- Cd₂MnS₃ [#186]: r2SCAN+rVV10 (remark: not the ground state) magnetic moment per atom 0.83 μB/atom
- VAu [#129], at a pressure of 16 GPa: LDA magnetic moment per atom 0.00 μB/atom
- RuCo2Ag [P3m1], at 6 GPa: optB86b-vdW magnetic moment per atom 0.71 μB/atom
- La₂MnZnN [#123]: PBEsol magnetic moment per atom 0.00 μB/atom
- HfFe₄Pd [#216], +2.25% [110]/[001] shear strain: TM magnetic moment per atom 1.44 μB/atom
- V3GaO8 [Cm], -3.6% uniaxial strain along [010]: HSE06 magnetic moment per atom 0.17 μB/atom
- VPt₂S₅Se [#156]: HSE06+D3(BJ) magnetic moment per atom 0.11 μB/atom
- MnAu₄ [#87]: AM05 magnetic moment per atom 0.83 μB/atom; vs experimental value: saturation moment per atom 0.83 μB (Ni4Mo type, extrapolated to 0 K)
- CrAl₃ [#139]: AM05 (remark: not the ground state) magnetic moment per atom 0.25 μB/atom
- NiC2N2SeS [Cm]: vdW-DF2 magnetic moment per atom 0.29 μB/atom
- Cu₃AgBr₄Cl₄ [#12]: OFR2 magnetic moment per atom 0.21 μB/atom
- PbMoF₆ [#148]: LDA+U+SOC magnetic moment per atom 0.25 μB/atom
- TiAgCu [#107]: PBEsol+SOC magnetic moment per atom 0.14 μB/atom
- NiCoS₂ [#115]: LDA magnetic moment per atom 0.00 μB/atom
- ScCo2Sn [Fm-3m], +1.5% biaxial strain in the (001) plane: r2SCAN+rVV10 magnetic moment per atom 0.30 μB/atom; vs experimental value: unstrained ScCo2Sn (Fm-3m): saturation moment per atom 0.255 μB (at 4.2 or 5 K)
- Nd₃SrN [#221]: PBEsol magnetic moment per atom 2.52 μB/atom
- La₂Co₂PbSi [#99]: HSE06 magnetic moment per atom 0.63 μB/atom
- LaCoPtAs₂ [#119]: HSE06 magnetic moment per atom 0.37 μB/atom
- Nd₂Ir₃Pt [#166]: LDA+U magnetic moment per atom 1.02 μB/atom
- MnCo₇ [#225]: vdW-DF-cx+SOC magnetic moment per atom 1.72 μB/atom
- NiPtCl₆ [#148]: r2SCAN magnetic moment per atom 0.25 μB/atom
- CoPd₈ [#139]: vdW-DF2 magnetic moment per atom 0.52 μB/atom
- SrIr₂O₆ [#162]: r2SCAN+SOC (remark: doubtful: the run may have ended in a false, metastable or unconverged electronic or spin state) magnetic moment per atom 0.06 μB/atom
- Ba₂RuZnO₆ [#225]: PBEsol (remark: not the ground state) magnetic moment per atom 0.20 μB/atom